PBEsol gives trigonal Sn5Si2C (No. 156) (external pressure of 4 GPa) (remark: without LO-TO splitting) a highest optical phonon frequency at Γ of 706 cm^-1.